At the r2SCAN+rVV10 level, a loss peak (mostly the O-H stretch of OH bonded to Hf; the higher in wavenumber of 2 such) in the infrared difference spectrum (after less before, reacting groups only, field normal to the surface, 20 cm-1 line width) of the step O-H* + O-Hf(OH)3* → (O)2Hf(OH)2* + H2O (earlier: HfCl4 binds at O-H and loses Cl as HCl, then H2O replaces the grafted group's Cl with OH, releasing HCl (three times)) on amorphous SiO$_{2}$ slab bearing 4.1 OH per square nanometer of surface (1.5 nm² surface cell) (remark: not checked against measurements; one small patch, and a learned potential made the glass; the product may have lower forms) shows a per-cell reduction in infrared intensity I$_{IR}$, from peak height as a single-line equivalent of 140 km/mol. According to r2SCAN+rVV10, a loss peak (mostly the symmetric Si-H stretch of SiH2 bonded to two Ge) in the infrared difference spectrum (after less before, reacting groups only, field normal to the surface, 20 cm-1 line width) of the step SiH2* → SiH* + H* (bridging neighbouring atoms of two dimers in one row (Ge and Ge)) on otherwise clean Si(001)-2×1 (2.4 nm² cell) (remark: not checked against measurements; the product may have lower forms) has a per-cell reduction in infrared intensity I$_{IR}$, from peak height as a single-line equivalent of 27 km/mol.